First-principles data

Formula, Space group, Case, Method, Remark, Result
gaseous GaMe2(AsH3)⁺, -, "singlet, cation of: (arsine)dimethylgallium", ωB97X-D3(BJ), -, zero-point energy 2.649 eV
Al adatom on free-standing 1H-phase MoS₂ monolayer under 2% biaxial tension with a top-face and a bottom-face S vacancy placed as close as possible, -, activated state for permeation through the membrane, r2SCAN+rVV10, -, vertical distance from the sheet midplane 1.00 angstrom; q_Bader(Al) 1.27 e; Hirshfeld-partitioned spin magnetization on Al 0.01 μ_B; net spin moment 1 μ_B; shortest aluminum–sulfur distance 2.38 angstrom; shortest aluminum–molybdenum distance 2.47 angstrom
gaseous GaH2(NHtBu), -, name: (tert-butylamido)dihydridogallium, PBE0-D3(BJ)//ωB97X-D3(BJ), not checked against measurements; the ion is at best metastable, adiabatic electron affinity -0.02 eV; negative-ion vertical detachment energy 0.75 eV
splitting of surface-bound NO into adsorbed nitrogen and oxygen atoms on Si-terminated Mo₃Si(110), -, -, r2SCAN+rVV10//rev-vdW-DF2, not checked against measurements, ΔE_rxn (species adsorbed separately) -2.21 eV
aqueous half-reaction [Cu(C2O4)(H2O)4] + e⁻ ⇌ [Cu(C2O4)(H2O)]⁻ + 3 H2O, -, "ligand, in any protonation state: oxalate", PBE0-D3(BJ)/SMD//B3LYP-D4 with no outer waters and a literature proton hydration energy, the same calculation in ωB97M-V/SMD missed its lab check; the method's mean absolute error on like measurements is 0.38 V, standard reduction potential on the SHE scale 0.07 V
Al7BN8, Cm, "Ge on B's site, an ordered alloy", r²SCAN, this charge state isn't settled, distance between Ge and its nearest neighbor N in the +1 charge state 1.88 angstrom; displacement of Ge from the lattice site in charge state +1 0.05 angstrom; distance between Ge and its nearest neighbor N in the 0 charge state 1.98 angstrom; displacement of Ge from the lattice site in charge state 0 0.09 angstrom; distance between Ge and its nearest neighbor N in the -1 charge state 1.98 angstrom; displacement of Ge from the lattice site in charge state -1 0.14 angstrom
reaction in water of the H₂PO₄⁻ anion with the silicon nitride model compound Si(OH)₃-N(SiH₃)₂ to break the Si–N bond, -, "associative attack at 1 molar etchant, with 3 more water molecules included explicitly", r2SCAN-D4/SMD//B3LYP-D4, this method missed its lab check; the change with temperature is unreliable; ωB97M-V's Si-N barriers are far below those from measured etch rates, "log10 k (Eyring, per bond, k in s⁻¹, 80 °C, 1 M etchant) 2.7; log10 k (Eyring, per bond, k in s⁻¹, 160 °C, 1 M etchant) 2.6"
"bare tetragonal SrTiO3(001), SrO-ended", -, surface O atom (bonded to 2 Ti and 4 Sr; 2.0 Å below the surface's top heavy atom; one of 16 alike), HSE06 ΔSCF on r2SCAN+rVV10 geometries, "its lab check passed, but had no case like this; the real surface's full reconstruction is left out", vacuum-referenced O 1s core-level binding energy calibrated against one experimental peak 532.14 eV; O 1s BE shift from the substrate signal 0.73 eV
gas-phase reaction [AlMe2(OAc)]2 → 2 AlMe2(OAc), -, -, r2SCAN-D4//PBE0-D3(BJ), not checked against measurements, ΔH_diss(298 K) 122.8 kJ/mol
hydrogen-terminated Ge(111) surface, -, "reaction Si3H8(g) + H* → Si2H5* + SiH4(g) (exchange with a surface group; the molecule's Si atom gives one of its own H atoms to the leaving group, and takes the surface's) at a surface Ge atom, 1.25 nm² supercell", RPBE//r2SCAN+rVV10, not checked against measurements, "barrier height referenced to the adsorbed state 1.74 eV; transition-state energy relative to the separated reactants 2.03 eV; Ea,rev (from adsorbed products) 2.01 eV; overall barrier height, largest energy difference between any state and a later, higher one, counting desorption 2.03 eV"
dissociative electron attachment to gas-phase PtCl₃ yielding PtCl₂⁻ + Cl, -, -, PBE0-D3(BJ)//ωB97X-D3(BJ), not checked against measurements, thermochemical threshold at 0 K -1.49 eV
the aqueous oxidation of the Si-Si bond of Si(OH)F2-SiH3 (a cluster model of silicon) by peracetic acid, -, "3 further explicit waters, etchant at 1 mol/L, multistep oxidation", LC-ωPBE-D3(BJ)/SMD//B3LYP-D4, this method missed its lab check; the change with temperature is unreliable, "log10 k (Eyring, per bond, k in s⁻¹, 80 °C, 1 M etchant) 0.5"
elementary step CH₂NC(CH₃)NC* + * → CHNC(CH₃)NC* + H* on Ir(111), -, -, rev-vdW-DF2, this method missed its lab check, energy barrier for the surface reaction from the adsorbed initial state 0.48 eV
isolated neutral Rb–Ir atom pair, -, "collision treated classically, repulsive wall only, lowest state found, as a function of relative translational energy", scalar-relativistic ωB97M-V, not checked against measurements, diffusion cross-section Q⁽¹⁾ at E = 100 eV 4.93 Å²; diffusion cross-section Q⁽¹⁾ at E = 300 eV 3.26 Å²; diffusion cross-section Q⁽¹⁾ at E = 1000 eV 1.89 Å²; diffusion cross-section Q⁽¹⁾ at E = 3000 eV 1.04 Å²
"Si(100)-(2×1), with one H on each dimer atom", -, "Mo(CO)6 adsorbed, 1.18 nm² cell", transition-state theory on ωB97M-V//r2SCAN+rVV10, not checked against measurements, "log10[k_des,mol (s⁻¹)] at 150 °C 11.9; log10[k_des,mol (s⁻¹)] at 250 °C 12.8"
interstitial F in amorphous In-Zn oxide (In:Zn = 1:1), -, "charge -1, as a fluoride ion, with F bonded to Zn at 2.04 Å, Zn at 2.09 Å, In at 2.16 Å", r²SCAN, a learned potential made the glass, "ω_max of the defect (harmonic, host fixed) 449 cm-1; Bader charge on that F atom -0.81 e"
4H-SiC, -, "nitrogen–oxygen defect pair (N_C–Oᵢ), 4H, k site of the C sublattice, charge state 0 with S = 1/2, near-Cs symmetry", HSE, this charge is never the stable one, summed spin population Σρ(C) 0.26 electrons; summed spin population Σρ(N) 0.06 electrons; summed spin population Σρ(O) 0.01 electrons; summed spin population Σρ(Si) 0.67 electrons
the reaction Ta(CH3)3* → Ta(CH3)2* + CH3* on Al-terminated Al3Ta(110), -, -, optB88-vdW//rev-vdW-DF2, the same calculation in rev-vdW-DF2 missed its lab check; the saddle has no imaginary mode on a rigid slab, energy barrier for the surface reaction from the adsorbed initial state 0.59 eV
amorphous SiO₂ bearing 4.1 fluorine atoms per square nanometer, -, "C atom (bonded to H and 2 N) of intact adsorbed imidazole, adsorbed at an areal density of 0.69/nm²", r2SCAN ΔSCF on r2SCAN+rVV10 geometries, "its lab check passed, but had no case like this; one small patch, and a learned potential made the glass; the surface is metastable, as it has a lower form", "C 1s binding energy (referenced to the vacuum level of the adsorbate-free surface, calibrated to one measured line) 293.35 eV"
amorphous In-Ga-Zn-O (In:Ga:Zn = 3:1:2), -, "O atom (bonded to 1 In and 2 Zn; to 1 In and 4 Zn without the defect; 2.96 Å from the defect) at an O vacancy (charge +2; the missing O was bonded to 2 In, 1 Ga and 1 Zn; nearest metals In at 2.1 Å, In at 2.3 Å, Ga at 2.4 Å, Zn at 2.9 Å and Ga at 3.3 Å)", r²SCAN, such values missed their lab check; a learned potential made the glass; includes a lasting rearrangement of the glass, C_Q (e²qQ/h) of ¹⁷O 2.87 MHz; quadrupolar asymmetry parameter ηQ 0.67
NH2 adsorbed on Ru(0001) precovered with 1.9 chd per nm², -, "1.59 nm² cell, chd: 1,3-cyclohexadiene", rev-vdW-DF2, this method missed its lab check on clean surfaces, ΔE_form (ref. NH₃(g) and H₂(g)) -0.64 eV
clean Si(001)-(2×1) surface with one As substituted just below the reaction site, -, "reaction PH3(g) → PH2* + H* (dissociative adsorption) at the two atoms of one dimer (bare Si and bare Si), 2.36 nm² supercell", HSE06-D3(BJ)//r2SCAN+rVV10, r2SCAN+rVV10 missed its lab check on barriers; its electronic state is in doubt, barrier height referenced to the adsorbed state 0.89 eV; transition-state energy relative to the separated reactants -0.47 eV; energy barrier of the reverse step 1.72 eV
third intermediate in the aqueous cleavage of the Si-O bond of Si(OSiH3)2(OH)-OSiH3 (a cluster model of SiO2) by water (helped by F⁻), -, "3 further explicit waters, etchant at 1 mol/L, associative path; at this point: adduct", B3LYP-D4/C-PCM, -, d(Si–O) for the bond to the leaving group 1.984 angstrom
gaseous Mo(iPrCp)2, -, name: bis(isopropylcyclopentadienyl)molybdenum, ωB97M-V//ωB97X-D3(BJ), -, E(cation//cation) − E(cation//neutral) -0.16 eV; ΔE for anion relaxation from the neutral equilibrium structure -0.03 eV
amorphous In-Ga-Zn-O (In:Ga:Zn = 1:4:1), -, "Zn atom (neighbours O at 1.98, 2.02, 2.07, 2.09 and 2.26 Å; nearest metal Zn at 2.87 Å; 4.93 Å from the defect) at an O vacancy (charge +1; the missing O was bonded to 1 In and 2 Ga; nearest metals In at 1.4 Å, Ga at 1.8 Å, Ga at 3.2 Å, Ga at 3.3 Å and Ga at 3.4 Å)", LAK on r2SCAN geometries, not checked against measurements; a learned potential made the glass; the isotropic part lacks core polarization; this form is never the stable one in HSE06, ⁶⁷Zn Fermi contact coupling constant 12.9 MHz; principal ⁶⁷Zn hyperfine coupling constant of smallest magnitude 12.0 MHz; intermediate-magnitude principal component of the zinc-67 hyperfine interaction 12.2 MHz; ⁶⁷Zn hyperfine principal value (largest in magnitude) 14.5 MHz
amorphous InGaZnO4 of low density (5.53 g/cm³), -, "O atom (bonded to 1 In and 2 Ga at 1.85 to 2.26 Å), defect-free, quenched sample 6", r2SCAN with semicore states, such values missed their lab check; a learned potential made the glass, C_Q (e²qQ/h) of ¹⁷O 5.65 MHz
Zr–O bond cleavage in the zirconium silicate cluster model Zr(OH)₃–OSi(OH)₃ by aqueous H₂O₂ with the reagent's O–O bond left intact, -, "3 added explicit waters, c(etchant) = 1 mol/L, via initial addition of the new group to the metal", ωB97M-V/SMD//B3LYP-D4, "this method missed its lab check; includes the metal's uptake of water; the metal may hold too few waters; forms with a further bridge, which can be much lower, were left out", "ΔE_elec of the reactant complex vs. separated reactants -95.7 kJ/mol; electronic energy change from the separated reactants to the first transition state (forming the Zr-O bond) -92.0 kJ/mol; ΔEel(INT1, bond intact, new non-aqua ligand on the metal) vs. separated reactants -106.2 kJ/mol; electronic energy change from the isolated reactants to transition state 2 (3 transfers of hydrogen) -72.5 kJ/mol; electronic energy ΔE of intermediate 2 measured from the isolated reactants, with the bond retained and a new non-aqua ligand on the metal -137.6 kJ/mol; electronic energy of the third transition state relative to the separated reactants (Zr-O forms and 2 H transfers) -94.5 kJ/mol"
monoclinic ZrO₂, P2₁/c, "substitutional fluorine impurity at the oxygen site (F_O), charge 0, spin 1/2, on the O site with 3 Zr at a mean 2.09 Å, about C1 symmetry, nucleus: Zr with 7 O at 2.06 to 2.25 Å, 3.41 Å from the atom with the most spin", r2SCAN on HSE06 geometries, -, Voronoi spin population of the atom 0.037 electrons
pristine NiAl (110) facet, -, "Si atom (in CH3Cl2Si; bonded to C and 2 Cl, and to Ni of the surface) of reacted SiMeCl3 (split into CH3Cl2Si (on Ni) and Cl (on Al and Ni)), adsorbed at an areal density of 1.08/nm²", RPBE ΔSCF on r2SCAN+rVV10 geometries, not checked against measurements; other products may be lower, "core-level Si 2p3/2 binding-energy shift (relative to Si bonded to C and 3 Cl in gaseous SiMeCl3, after adding the adsorbate-free surface's work function) -3.28 eV"
L12 Pt3In, Pm-3m, r2SCAN structure, r2SCAN + SOC + Boltzmann transport with a constant mean free path, the same calculation in r2SCAN missed its lab check, low-field ordinary Hall constant at 295 K (positive if hole-like) 3.00 ×10⁻¹⁰ m³/C
hydrogenated amorphous silicon carbonitride (SiCN:H) with 21% H (modelled as Si46N32C26H28), -, "reaction Si-N + NH3 → Si-NH2 + H-N of one molecule with one Si-N bond, at one 1.73 Å bond picked as typical, with the attacked Si bonded to 1 H, 2 N and 1 C, and the leaving N to 3 Si at angles of 123° and 126° to the bond", PBE0-D3(BJ) on r2SCAN+rVV10 geometries, "barely checked against measurements; the glass is a bond-switching model; other bonds change too; this glass's gap and easiest reactions may be those of defects; probably about 0.2 eV too low, to judge by coupled cluster on molecules; includes the molecule's move from another atom, where it may react more easily; the attacked bond doesn't fully break", activation energy relative to the molecule's lowest-energy state next to the bond 0.95 eV
alpha-Al₂O₃, -, "carbon–copper defect pair (C_O–Cuᵢ), charge -1, C1 symmetry, local vibrational mode: the highest of 2", r²SCAN, "its lab check passed, but had no case like this", ¹²C→¹³C isotope shift of the harmonic frequency for the defect's C atom -33.1 cm-1